Computed values

compound & space group & theory & result \\
\hline
CeNp$_3$O$_8$ & Cmmm, No. 65 & r2SCAN+U & number of electrons in occupied 5d states per Ce atom 1.3; centroid of the occupied Ce 5d PDOS (E$_{VBM}$ = 0) -4.11 eV; number of electrons in occupied 4f states per Ce atom 0.8; centroid of the occupied Ce 4f PDOS (E$_{VBM}$ = 0) -2.45 eV; number of electrons in occupied 6d states per Np atom 1.3; centroid of the occupied Np 6d PDOS (E$_{VBM}$ = 0) -4.20 eV \\
BaGdSi$_4$N$_7$ & P6$_3$mc, No. 186 & DFT-r2SCAN & number of electrons in occupied 3p states per Si atom 1.1; centroid of the occupied Si 3p PDOS (E$_{VBM}$ = 0) -4.87 eV; number of electrons in occupied 2p states per N atom 4.5; centroid of the occupied N 2p PDOS (E$_{VBM}$ = 0) -3.19 eV \\
C$_5$H$_8$N$_4$O & P2$_1$/c, No. 14 & r2SCAN+rVV10 & number of electrons in occupied 2p states per N atom 3.8; centroid of the occupied N 2p PDOS (E$_{VBM}$ = 0) -5.01 eV \\
HfCo$_6$P$_4$ & P-6m2, No. 187 & DFT-r2SCAN & number of electrons in occupied 5d states per Hf atom 3.2; occupied Hf 5d band center relative to the Fermi level -4.08 eV; number of electrons in occupied 3d states per Co atom 7.9; occupied Co 3d band center relative to the Fermi level -2.60 eV; number of electrons in occupied 3p states per P atom 3.7; occupied P 3p band center relative to the Fermi level -5.92 eV \\
LaRh$_4$Zn$_8$ & I4/mmm, No. 139 & DFT-r2SCAN & number of electrons in occupied 5d states per La atom 2.6; occupied La 5d band center relative to the Fermi level -2.91 eV; number of electrons in occupied 4f states per La atom 0.2; occupied La 4f band center relative to the Fermi level -2.20 eV; number of electrons in occupied 4d states per Rh atom 8.7; occupied Rh 4d band center relative to the Fermi level -2.36 eV \\
Li$_2$PbRh$_2$O$_6$ & C2/m, No. 12 & DFT-r2SCAN & number of electrons in occupied 6s states per Pb atom 1.2; centroid of the occupied Pb 6s PDOS (E$_{VBM}$ = 0) -6.94 eV; number of electrons in occupied 6p states per Pb atom 0.8; centroid of the occupied Pb 6p PDOS (E$_{VBM}$ = 0) -5.07 eV; number of electrons in occupied 4d states per Rh atom 7.3; centroid of the occupied Rh 4d PDOS (E$_{VBM}$ = 0) -2.37 eV \\
CrMnAs$_2$ & Pmma, No. 51 & DFT-r2SCAN & number of electrons in occupied 4p states per As atom 3.9; occupied As 4p band center relative to the Fermi level -3.48 eV \\
Cs$_2$PtU$_3$O$_{12}$ & R-3m, No. 166 & DFT-r2SCAN & number of electrons in occupied 5p states per Cs atom 5.9; centroid of the occupied Cs 5p PDOS (E$_{VBM}$ = 0) -7.24 eV; number of electrons in occupied 5d states per Pt atom 7.4; centroid of the occupied Pt 5d PDOS (E$_{VBM}$ = 0) -3.66 eV; number of electrons in occupied 6d states per U atom 1.7; centroid of the occupied U 6d PDOS (E$_{VBM}$ = 0) -3.76 eV \\
La$_2$NiO$_3$F$_2$ & Cccm, No. 66 & r2SCAN+U & number of electrons in occupied 5d states per La atom 1.1; centroid of the occupied La 5d PDOS (E$_{VBM}$ = 0) -3.05 eV; number of electrons in occupied 4f states per La atom 0.2; centroid of the occupied La 4f PDOS (E$_{VBM}$ = 0) -2.05 eV; number of electrons in occupied 3d states per Ni atom 8.2; centroid of the occupied Ni 3d PDOS (E$_{VBM}$ = 0) -3.02 eV \\
In$_2$Ga & I4/mcm, No. 140 & DFT-r2SCAN & number of electrons in occupied 5s states per In atom 1.3; occupied In 5s band center relative to the Fermi level -4.41 eV; number of electrons in occupied 5p states per In atom 1.6; occupied In 5p band center relative to the Fermi level -3.72 eV; number of electrons in occupied 4s states per Ga atom 1.2; occupied Ga 4s band center relative to the Fermi level -5.60 eV \\
C$_{11}$H$_{18}$Cl$_2$N$_4$OZn & P-1, No. 2 & r2SCAN+rVV10 & number of electrons in occupied 2p states per N atom 3.3; centroid of the occupied N 2p PDOS (E$_{VBM}$ = 0) -4.90 eV; number of electrons in occupied 1s states per H atom 0.6; centroid of the occupied H 1s PDOS (E$_{VBM}$ = 0) -4.96 eV; number of electrons in occupied 3d states per Zn atom 10; centroid of the occupied Zn 3d PDOS (E$_{VBM}$ = 0) -5.04 eV \\
Co2RhCl8 & C2/m, #12 & r2SCAN+U+rVV10 & number of electrons in occupied 3d states per Co atom 7.2; occupied Co 3d band center relative to the Fermi level -3.16 eV; number of electrons in occupied 4d states per Rh atom 7.4; occupied Rh 4d band center relative to the Fermi level -2.98 eV; number of electrons in occupied 3p states per Cl atom 5.4; occupied Cl 3p band center relative to the Fermi level -2.52 eV \\